First-principles data

When the loss of one H atom from adsorbed CH3CH2OH to the Mo(110) surface, leaving CH3CHOH* and H*, at an iodine precoverage of 5.3 atoms per nm² (surface cell area 1.12 nm²) is calculated with r²SCAN+rVV10//rev-vdW-DF2 (remark: the same calculation in rev-vdW-DF2 missed its lab check on clean surfaces' barriers; the barrier may be too high, as the path starts above the reactants' lowest state), the energy of the transition state relative to the gas-phase reactant is 0.18 eV and the energy of the transition state less that on the clean surface, both relative to the gas is 0.56 eV. We ran r²SCAN+rVV10//rev-vdW-DF2 on the reaction CH3OH* → CH3* + OH* on Ru(10-15) precovered with 2.2 tmm per nm² (1.35 nm² cell, tmm: trimethylenemethane) (remark: the same calculation in rev-vdW-DF2 missed its lab check on clean surfaces' barriers; the layer has a lower arrangement that the search missed; counts from the reactant's rearranged layer; the search may have missed a lower arrangement of the layer) and found that its energy of the transition state relative to the gas-phase reactant is 0.58 eV and its energy of the transition state less that on the clean surface, both relative to the gas is 0.54 eV. We ran RPBE//rev-vdW-DF2 on the splitting of an adsorbed O2 molecule into 2 O adatoms on Cl-precovered Rh(211), Cl coverage 5.6 nm⁻² (surface cell area 1.07 nm²) (remark: any barrier to entering the layer is left out; the saddle is mainly another motion than the bond's breaking) and found that its energy of the transition state relative to the gas-phase reactant is 0.16 eV.